First-principles data

1. Li₂Zn₂Ga₂AsP₃ in #115: HSE06 magnetic moment 0.00 μB/atom
2. WMoS₈ in #38: vdW-DF-cx magnetic moment 0.00 μB/atom